## surface-hydroxylated m-HfO2(-111) (2.3 OH_t and 2.3 OH_br per nm²), Cl atom (bonded to Ge; accepting an H bond from O; one of 3 alike) of intact adsorbed GeCl4, areal coverage of 0.76 per square nanometer
PBEsol ΔSCF on r2SCAN+rVV10 geometries results
remark: not checked against measurements; at best metastable, as a reacted form is lower
Cl 2p3/2 binding energy minus that of Cl bonded to Ge in gaseous GeCl4: -2.92 eV

## 4H-carborundum, Al_Si-Mg_Si complex, 4H polytype, charge -1, spin 1, on the hexagonal site of Si and the quasi-cubic site of Si, about Cs symmetry, nucleus: C with 2 Si at 1.82 to 1.83 Å, 1 Al at 1.96 Å and 1 Mg at 2.13 Å, with the most spin
DD-PBE0 on HSE06 geometries results
isotropic HFCC for ¹³C: 17.8 MHz
b(¹³C) (where A∥ = a + 2b): 24.6 MHz
atomic spin population (Voronoi partitioning): 0.548 electrons

## substitutional N on an O site near the amorphous HfO2/amorphous In2O3 interface, 5.5 Å from interface 1 on the amorphous In2O3 side
HISS results
remark: one site in one model; one charge is only metastable; the glass itself may hold the carrier; includes a wider rearrangement of the stack; an unsure charge correction; the same calculation in HSE06 missed its lab check
trap energy ET − EV for the +5/+4 transition, with respect to the a-In2O3 valence band: 3.61 eV

## diffusion of the interstitial B along the (103)[010] symmetric tilt grain boundary in C11b WSi2
RPBE results
remark: not checked against measurements
energy change on moving the defect from bulk WSi2 to the boundary (negative if energetically favourable): -1.63 eV

## elemental silicon, Se_Si-Cl_i complex, charge 0, spin 1/2, about Cs symmetry, nucleus: Si with 3 Si at 2.33 to 2.36 Å and 1 Se at 2.46 Å, with the most spin, mean of 2 alike
HSE results
remark: probably depends on the cell's size; sensitive to the k-mesh
atomic spin population (Voronoi partitioning): 0.063 electrons
Ns↑ − Ns↓ in the atom's PAW sphere: 0.001 electrons
PAW-sphere p spin population of the atom: 0.019 electrons
atomic d spin population ρd (PAW sphere): 0.001 electrons

## the gas-phase protolysis Zr(NH2)2F2 + NH3 → Zr(NH2)3F + HF
collision-limit rate theory on ωB97M-V//ωB97X-D3(BJ) results
remark: this method missed its lab check on rates; no saddle was found, and the real rate may be far lower
log10 P_rxn per collision (upper limit, 100 °C, high-P limit): -16.7
log10 P_rxn per collision (upper limit, 200 °C, high-P limit): -13.2
log10 P_rxn per collision (upper limit, 300 °C, high-P limit): -11.0
log10 P_rxn per collision (upper limit, 400 °C, high-P limit): -9.3

## (101) surface of α-cristobalite SiO2 with 4.9 Q³ silanols per nm², reaction O-SiH2(NMe2)* + NH3 → O-SiH2(NH2)* + HNMe2 (co-reactant's ligand exchange; following O-H* + SiH2(NMe2)2 → O-SiH2(NMe2)* + HNMe2; the grafted Si is bonded to one O of the surface), 1.63 nm² supercell
RPBE//r2SCAN+rVV10 results
remark: not checked against measurements
ΔE_ads of the pre-reaction complex (negative when bound): -0.34 eV
energy of the separated products relative to the separated reactants: -0.14 eV
energy of the separated products relative to the separated reactants for the best site identified: -0.22 eV
energy change on going from infinitely separated reactants to surface-bound products, before any desorb: -0.29 eV
volatile by-product desorption energy: 0.15 eV

## gas-phase oxidative addition MoHCp(CO)2 + CH3OH → MoH2(CH3O)Cp(CO)2
PBE0-D3(BJ)//ωB97X-D3(BJ) results
remark: the same calculation in ωB97M-V missed its lab check on activation energies
298 K activation enthalpy for the singlet channel measured from the separated-reactant asymptote: 8.3 kJ mol⁻¹

## ordered Hf0.5Zr0.5O2 (Pc, no. 7), Ta_Hf center, polar orthorhombic phase, Hf and Zr in alternate (001) planes, charge -1, spin 1, about C1 symmetry, nucleus: O with 1 Hf at 2.09 Å, 1 Zr at 2.10 Å and 1 Ta at 2.11 Å, 2.11 Å from the atom with the most spin
HSE results
¹⁷O isotropic hyperfine coupling constant: 4.03 MHz
¹⁷O dipolar hyperfine coupling T (A∥ = a_iso + 2T): 1.05 MHz
quadrupolar coupling constant χ of oxygen-17: 1.98 MHz
asymmetry parameter of the electric-field-gradient (EFG) tensor: 0.45
atomic spin population (Voronoi partitioning): 0.062 electrons
Ns↑ − Ns↓ in the atom's PAW sphere: -0.001 electrons

## alpha-Al2O3 (R-3c), Ga on Al's site next to interstitial Cu, charge +1, atom: Ga with 6 O at 1.87 to 2.12 Å, part of the defect
HSE06 ΔSCF on r2SCAN geometries results
remark: such values missed their lab check, which had only other elements
Ga 2p binding energy minus that of gallium substituting for aluminum in charge state 0: 0.59 eV

## initially clean W(110) with 21.2 H atoms added per nm², recoil ejection of H from the surface, H recoil perpendicular to and away from the surface, outermost site, 2 H–W surface bonds, cell area 0.85 nm², 0 K
r2SCAN+rVV10 on r2SCAN geometries results
remark: the same calculation in r2SCAN missed its lab check on differences between elements' cohesive energies
vertical dissociation energy for removing a neutral hydrogen atom at fixed geometry: 2.92 eV

## NH2/H-terminated AlN(10-10) (one NH2 on each top-layer Al, one H on each top-layer N), N atom (in C2H8AlN2; bonded to 2 H and N; accepting an H bond from N) of the adsorbed product of the step N-AlEt2* + N2H4 → N-AlEt(NHNH2)* + C2H6 (earlier: AlEt3 monomer binds at N-H and loses Et as C2H6), areal coverage of 1.08 per square nanometer
PBEsol ΔSCF on r2SCAN+rVV10 geometries results
remark: not checked against measurements; the product may have lower forms
ΔBE(N 1s) vs. N bonded to 2 H and N in N2H4(g): -1.97 eV